{"formula": "CoMn2F6", "sg": "P-31m, #162", "case": "transition: Curie", "xc": "PBE force theorem", "paramagnetic Curie temperature θp (force theorem) [K]": -343, "spin-wave bandwidth (magnetic force theorem) [meV]": 108, "magnon stiffness calculated with the force theorem [meV Å²]": 181}
{"formula": "Mn2GeSiTe6", "sg": "R3, #146", "case": "transition: Curie", "xc": "PBE force theorem", "paramagnetic Curie temperature θp (force theorem) [K]": 120, "spin-wave bandwidth (magnetic force theorem) [meV]": 26}
{"formula": "Fe7P", "sg": "Im-3m", "case": "transition: Curie", "xc": "PBE force theorem", "paramagnetic Curie temperature θp (force theorem) [K]": 1541, "spin-wave bandwidth (magnetic force theorem) [meV]": 722, "magnon stiffness calculated with the force theorem [meV Å²]": 140}
{"formula": "CrVF6", "sg": "R-3, #148", "case": "transition: Curie", "xc": "PBE force theorem", "paramagnetic Curie temperature θp (force theorem) [K]": 164, "spin-wave bandwidth (magnetic force theorem) [meV]": 86, "magnon stiffness calculated with the force theorem [meV Å²]": 71}
{"formula": "sodium ferrite (NaFeO2)", "sg": "Pna2_1, #33", "case": "transition: Néel", "xc": "PBE force theorem", "paramagnetic Curie temperature θp (force theorem) [K]": -1913, "spin-wave bandwidth (magnetic force theorem) [meV]": 315, "magnon velocity from the magnetic force theorem [km s⁻¹]": 95.2}
{"formula": "LiMn6Bi6", "sg": "P-62m, #189", "case": "transition: Curie", "xc": "PBE force theorem", "paramagnetic Curie temperature θp (force theorem) [K]": 600, "spin-wave bandwidth (magnetic force theorem) [meV]": 113, "magnon stiffness calculated with the force theorem [meV Å²]": 509}
{"formula": "MgNiO2", "sg": "P4/mmm, #123", "case": "transition: Néel", "xc": "PBE force theorem", "paramagnetic Curie temperature θp (force theorem) [K]": -712, "spin-wave bandwidth (magnetic force theorem) [meV]": 344, "magnon velocity from the magnetic force theorem [km s⁻¹]": 127.2}
{"formula": "Cr2VO5", "sg": "Cc", "case": "transition: Curie", "xc": "PBE force theorem", "paramagnetic Curie temperature θp (force theorem) [K]": 163}
{"formula": "Mn2Co3NiGe2", "sg": "I-42d, #122", "case": "transition: Curie", "xc": "PBE force theorem", "paramagnetic Curie temperature θp (force theorem) [K]": 928, "spin-wave bandwidth (magnetic force theorem) [meV]": 538, "magnon stiffness calculated with the force theorem [meV Å²]": 469}
{"formula": "CsCr5Se8", "sg": "C2/m, #12", "case": "transition: Curie", "xc": "PBE force theorem", "paramagnetic Curie temperature θp (force theorem) [K]": 310, "spin-wave bandwidth (magnetic force theorem) [meV]": 102, "magnon stiffness calculated with the force theorem [meV Å²]": 167}
{"formula": "VBr2", "sg": "Pnn2", "case": "transition: Néel", "expt.": "VBr2 (CdI2 type, P-3m1): Curie-Weiss temperature = -335 K (magnetic susceptibility)", "xc": "PBE force theorem", "paramagnetic Curie temperature θp (force theorem) [K]": -285, "spin-wave bandwidth (magnetic force theorem) [meV]": 119, "magnon velocity from the magnetic force theorem [km s⁻¹]": 25.6}
{"formula": "NbMnAs", "sg": "Pnma", "case": "transition: Néel", "xc": "PBE force theorem", "paramagnetic Curie temperature θp (force theorem) [K]": 224, "spin-wave bandwidth (magnetic force theorem) [meV]": 196, "magnon velocity from the magnetic force theorem [km s⁻¹]": 31.6}
{"formula": "lithium iron arsenide (LiFeAs)", "sg": "Pnma, #62", "case": "transition: Néel", "xc": "PBE force theorem", "paramagnetic Curie temperature θp (force theorem) [K]": -529}
{"formula": "Zr5MnTl3", "sg": "P6_3/mcm, #193", "case": "transition: Néel", "xc": "PBE force theorem", "paramagnetic Curie temperature θp (force theorem) [K]": -332, "spin-wave bandwidth (magnetic force theorem) [meV]": 27}
{"formula": "MnAg4", "sg": "P-3m1, #164", "case": "transition: Néel", "xc": "PBE force theorem", "paramagnetic Curie temperature θp (force theorem) [K]": -72}
{"formula": "FeBrF2", "sg": "P4/nmm, #129", "case": "transition: Néel", "xc": "PBE force theorem", "paramagnetic Curie temperature θp (force theorem) [K]": -1020, "spin-wave bandwidth (magnetic force theorem) [meV]": 121, "magnon velocity from the magnetic force theorem [km s⁻¹]": 48.4}